Simulation summary

At the HSE06 hybrid DFT level, a neutral missing Ge atom (site 2 of 7) in trigonal Ge$_{7}$SiC$_{4}$ (P3m1, No. 156) (36-atom cell, from the pure elements) (remark: doubtful: it includes the strain energy of another functional's geometry) shows an energy of formation of -1.65 eV.
According to PET-OMat-S (machine-learned potential), a neutral Zr-on-Pd antisite defect in tetragonal PdTi$_{2}$ZrO (I4/mcm, No. 140) (30-atom cell, from the pure elements) has an energy of formation of 2.00 eV.
According to GGA-PBEsol, a neutral Ir-on-Sc antisite in Sc6IrO12 (R-3) (38-atom cell, from the pure elements) has an energy of formation of 8.10 eV.
According to GGA-PBEsol, a neutral missing As atom in trigonal AlIn$_{2}$PAs$_{2}$ (P$\bar{3}$m1, No. 164) (24-atom cell, from the pure elements) has an energy of formation of 0.57 eV.
At the PET-OMat-S (machine-learned potential) level, a neutral Al-on-Ni antisite defect (site 2 of 3) in orthorhombic Al$_{6}$Ni$_{3}$Co$_{2}$Rh (Amm2, No. 38) (24-atom cell, from the pure elements) shows an energy of formation of 1.74 eV.
According to MACE-MPA-0 (machine-learned potential), a neutral missing Sn atom (site 1 of 2) in monoclinic Sn$_{2}$CdPbSe$_{4}$ (Pm, No. 6) (32-atom cell, from the pure elements) (remark: doubtful: it includes the strain energy of another functional's geometry) has an energy of formation of 0.63 eV.
According to PET-MAD-S 1.6 (machine-learned potential), a neutral In vacancy (site 1 of 2) in In3GaSb4 (P-4m2) (32-atom cell, from the pure elements) has an energy of formation of 2.55 eV.
At the r2SCAN+D3(BJ)-ATM level, a neutral missing N atom (site 4 of 5) in monoclinic Ga$_{5}$InN$_{5}$As (Cm, No. 8) (36-atom cell, from the pure elements) shows an energy of formation of 1.75 eV.
According to GGA-PBEsol, a neutral Zn-on-Mg antisite defect in tetragonal ZnCd$_{2}$MgS$_{4}$ (I$\bar{4}$, No. 82) (32-atom cell, from the pure elements) has an energy of formation of 1.23 eV.
According to GGA-PBEsol, a neutral missing Zr atom (site 2 of 2) in hexagonal Zr$_{6}$HfSc (P$\bar{6}$m2, No. 187) (24-atom cell, from the pure elements) has an energy of formation of 2.44 eV.
According to rev-vdW-DF2, a neutral Al-on-Ni antisite defect (site 1 of 3) in trigonal Al$_{6}$Ni$_{3}$CoRu$_{2}$ (P3m1, No. 156) (36-atom cell, from the pure elements) (remark: doubtful: it includes the strain energy of another functional's geometry) has an energy of formation of 1.37 eV.
At the rev-vdW-DF2 level, a neutral missing Si atom in hexagonal Cu$_{4}$Sc$_{3}$Si$_{2}$ (P$\bar{6}$2m, No. 189) (27-atom cell, from the pure elements) (remark: doubtful: it includes the strain energy of another functional's geometry) shows an energy of formation of 2.43 eV.
According to SevenNet-l3i5 (machine-learned potential), a neutral N vacancy (6-fold site) in Zr4N5 (C2/m) (27-atom cell, N-rich) has an energy of formation of 3.59 eV.
At the SevenNet-0 (machine-learned potential) level, a neutral Sn-on-Al antisite defect (4-fold site) in hexagonal SnAl$_{5}$Sr$_{2}$Ba$_{3}$ (P$\bar{6}$m2, No. 187) (33-atom cell, from the pure elements) shows an energy of formation of -0.50 eV.
At the GGA-PBEsol level, a neutral At-on-Zn antisite defect in tetragonal ZnAt$_{2}$ (I$\bar{4}$2d, No. 122) (30-atom cell, Zn-rich) shows an energy of formation of 3.55 eV.
According to r2SCAN meta-GGA, a neutral C interstitial in monoclinic TiSi$_{2}$C$_{3}$ (Cm, No. 8) (48-atom cell, from the pure elements) has an energy of formation of 1.88 eV.
At the r2SCAN+SOC level, a neutral missing Mo atom in hexagonal MoNb$_{2}$Zr$_{3}$N$_{6}$ (P$\bar{6}$m2, No. 187) (48-atom cell, from the pure elements) (remark: doubtful: it includes the strain energy of another functional's geometry) shows an energy of formation of 0.66 eV.
According to TM, a neutral missing La atom in rhombohedral La$_{2}$Ca$_{3}$ (R$\bar{3}$m, No. 166) (35-atom cell, Ca-rich) (remark: doubtful: it includes the strain energy of another functional's geometry) has an energy of formation of 2.08 eV.
According to GGA-PBEsol, a neutral missing Hf atom in triclinic Ga$_{5}$HfMg$_{2}$ (P$\bar{1}$, No. 2) (32-atom cell, from the pure elements) (remark: doubtful) has an energy of formation of 1.76 eV.
According to GGA-PBEsol, a neutral missing Cu atom (site 1 of 2) in tetragonal BiCu$_{2}$AgF$_{8}$ (I$\bar{4}$, No. 82) (24-atom cell, from the pure elements) (remark: doubtful: the cell isn't fully relaxed) has an energy of formation of 2.16 eV.
According to BEEF-vdW, a neutral Al-on-Nb antisite in Nb2NiAl3 (P63/mmc) (36-atom cell, from the pure elements) (remark: doubtful: it includes the strain energy of another functional's geometry) has an energy of formation of 1.45 eV.
According to GGA-PBEsol, a neutral As interstitial in triclinic Al$_{2}$Ga$_{6}$N$_{5}$As$_{3}$ (P1, No. 1) (32-atom cell, from the pure elements) has an energy of formation of 2.47 eV.
At the GGA-PBEsol level, a neutral Bi-on-Li antisite (site 1 of 2) in NaLi2BiBr6 (R3) (40-atom cell, from the pure elements) shows an energy of formation of 3.87 eV.
At the HSE06 hybrid DFT level, a neutral missing In atom (4-fold site) in trigonal Sn$_{2}$PdAu$_{3}$In$_{3}$ (P3m1, No. 156) (36-atom cell, from the pure elements) (remark: doubtful: it includes the strain energy of another functional's geometry) shows an energy of formation of 0.84 eV.